Calculated properties

Calculations on CaAs2O6 in #162 with DD-r2SCANH with spin-orbit coupling yield a calculated band gap of 7.28 eV. With DFT-r2SCAN, we obtain for In4GeS4 in #205 a shear modulus of 19 GPa and a Young's modulus of 49 GPa. Calculations on the (11-1) face of MoIn3Al8Sb12 in #1 with DFT-r2SCAN yield a surface energy of 0.61 J/m². With DFT-r2SCAN, we obtain for CuCd2InSe4 in I-42m an electronic permittivity by r2SCAN of 9.25.